1. Langmuir–Hinshelwood step BH3* + F* → BH2* + HF* on the (211) surface of Ir precovered with 12.8 F per nm², supercell area of 1.09 nm²: optB88-vdW//rev-vdW-DF2 (remark: the same calculation in rev-vdW-DF2 missed its lab check on clean surfaces' barriers; the layer rearranges into a higher form than its reference, and a lower one may exist; it binds differently on the clean surface; the clean surface's value is doubtful) transition-state energy relative to that on the clean surface, both referenced to the gas phase 1.86 eV
2. amorphous In-Zn-O with In:Zn = 1:1, O atom (bonded to 4 Zn; 3.73 Å from the defect) at an O vacancy with one H 3.6 Å away (charge -1; as H on metal; the missing O was bonded to 1 In and 3 Zn; the metals nearest to the vacant site are In at 2.0 Å, Zn at 2.1 Å, In at 2.4 Å, In at 2.6 Å and Zn at 3.1 Å): r²SCAN (remark: not checked against measurements; a learned potential made the glass; it may ionize in a larger cell; metals trap two of the electrons, and in HSE06 such forms are almost never as stable as charge +1; without the cell's charged background, about 0.2 eV higher per unit of positive charge; with the core hole its sign may differ) initial-state ΔBE(O 1s) vs. the O mean in the defect-free film 0.02 eV, ΔE_B(O 1s, initial state) with respect to the same site in the defect-free cell 0.09 eV
3. amorphous Ga-Zn oxide (Ga:Zn = 1:5), O atom (bonded to 4 Zn; 3.24 Å from the defect) at an O vacancy holding two H (charge 0; as two H on metals; the missing O was bonded to 4 Zn; nearest metals Zn at 2.0 Å, Zn at 2.1 Å, Zn at 2.4 Å, Zn at 2.8 Å and Zn at 2.9 Å): HSE06 on r2SCAN geometries (remark: such values missed their lab check; a learned potential made the glass; includes a lasting rearrangement of the glass) nuclear quadrupole coupling constant C_Q of ¹⁷O 2.81 MHz
4. C (space group Fd-3m), Al on C's site next to Si on C's site, charge +1, atom: Al with 9 C at 1.78 to 2.17 Å and 1 Si at 2.22 Å, part of the defect: HSE06 ΔSCF on r2SCAN geometries (remark: such values missed their lab check, which had only other elements; one k-point can split like atoms by about 0.3 eV) Al 2p XPS chemical shift vs. Al on the C site (q = -1) 5.38 eV
5. amorphous In-Ga-Zn oxide (In:Ga:Zn = 5:1:3), In atom (with a share of the trapped electrons; neighbours O at 2.07, 2.10, 2.26 and 2.29 Å; nearest metal In at 2.83 Å; 1.98 Å from the defect) at an O vacancy holding one H (charge -1; as H on metal; the missing O was bonded to 2 In and 2 Zn; nearest metals In at 1.7 Å, In at 2.0 Å, Zn at 2.3 Å, Zn at 2.9 Å and Ga at 3.6 Å): r²SCAN (remark: such values missed their lab check, which had only other elements; a learned potential made the glass; it may ionize in a larger cell; metals trap two of the electrons, and in HSE06 such forms are almost never as stable as charge +1) ¹¹⁵In quadrupolar coupling constant C_Q -266 MHz, asymmetry parameter η of the electric field gradient tensor 0.62
6. CW2 (space group P-31m), Li_i migration: r²SCAN Bader charge of Li in the lowest-energy configuration 0.76 e, magnetic moment of Li in the lowest-energy state 0 μB, relaxation volume in the lowest-energy state 6.6 Å3, shortest Li-C distance in the lowest-energy state 2.16 Å, shortest Li-W distance in the lowest-energy state 2.37 Å
7. H3PO4 attack on cluster-modeled low-k organosilicate (Si(CH3)(OH)2-OSiH3) in water with Si-O bond rupture, 1 M etchant, 2 more waters treated explicitly, associative channel: ωB97M-V/SMD//B3LYP-D4 (remark: this method missed its lab check; the change with temperature is unreliable) Gibbs free energy barrier at 80 °C (largest rise from the reactants or any preceding minimum) 89.7 kJ mol⁻¹, per-bond log10 TST rate (rate in s⁻¹) for 1 M etchant at T = 80 °C -0.4, Gibbs free energy barrier at 160 °C (largest rise from the reactants or any preceding minimum) 104.6 kJ mol⁻¹, per-bond log10 TST rate (rate in s⁻¹) for 1 M etchant at T = 160 °C 0.3
8. reaction Ti(N(CH3)2)2Cl2* → Ti(N(CH3)2)Cl2* + N(CH3)2* on Al-terminated Al3Ti(110) precovered with 5.0 C2H5 per nm², supercell area of 1.4 nm²: harmonic transition-state theory on RPBE//rev-vdW-DF2 (remark: the barrier may be too high, as the path starts above the reactants' lowest state; the saddle has no imaginary mode on a rigid slab; the program warned about an electronic state; the layer rearranges into a higher form than its reference, and a lower one may exist; may be too fast, as any rise to the separated fragments isn't counted; the reactant is unbound in this method, so this means little) log10 of the rate constant of the forward reaction in s⁻¹ at 200 °C -32.6, log10 of the rate constant of the forward reaction in s⁻¹ at 300 °C -25.1, log10 of the rate constant of the forward reaction in s⁻¹ at 400 °C -19.9
9. initially bare α-Al2O3(0001), after replacing 5.1 O per nm² by S, 1.37 nm² supercell: r2SCAN+rVV10 (remark: a rebuilt layer, which a real surface needn't reach) average Bader charge, before surface modification, on surface Al atoms that receive 1 added S 2.57 e, mean atoms-in-molecules (AIM) Bader charge after the modification for surface Al having 1 added S in its coordination shell 2.52 e, initial mean bond distance to back-bonded O neighbours, intact bonds, for surface Al that takes up 1 added S 1.808 Å, mean d(Al–O) of intact back bonds, post-modification, surface Al with 1 added S 1.816 Å
10. α-cristobalite SiO2(101) with a single-silanol density of 4.9 nm⁻², band of the O-H stretch of OH bonded to Si and Y (one mode per cell) at the reacting site before the step Y-O-H* + HfCl4 → Y-O-HfCl3* + HCl (earlier: YCp3 binds at O-H and loses Cp as CpH, then H2O replaces the grafted group's Cp with OH, releasing CpH (twice)), 1.6 nm² surface cell: r2SCAN+rVV10 (remark: not checked against measurements; one OH had gained or lost an atom beforehand, which the equation doesn't show; noisy force constants) absolute IR intensity A per cell (E-field perpendicular to the surface) 32 km/mol
11. amorphous In-Zn-O with In:Zn = 1:5, O atom (bonded to 1 In and 3 Zn; 3.87 Å from the defect) at interstitial H (charge -1; as H on metal; nearest metals Zn at 1.6 Å, Zn at 1.8 Å, Zn at 2.2 Å, Zn at 3.3 Å and Zn at 3.3 Å): r²SCAN (remark: such values missed their lab check; a learned potential made the glass; usually not the lowest form at this charge; includes a lasting rearrangement of the glass) nuclear quadrupole coupling constant C_Q of ¹⁷O -1.92 MHz, asymmetry parameter η of the electric field gradient tensor 0.62
12. amorphous In-Zn oxide (In:Zn = 2:1), O atom (neighbours Zn at 2.06 Å (which has 4 O), In at 2.14 Å (6 O), In at 2.28 Å (6 O), In at 2.28 Å (6 O); 2.49 Å from the defect) at interstitial H (charge -1; as H on metal; nearest metals Zn at 1.7 Å, In at 1.9 Å, In at 2.7 Å, In at 3.1 Å and In at 3.2 Å): HSE06 on r2SCAN geometries (remark: such values missed their lab check; a learned potential made the glass; usually not the lowest form at this charge) nuclear quadrupole coupling constant C_Q of ¹⁷O 3.36 MHz, asymmetry parameter η of the electric field gradient tensor 0.56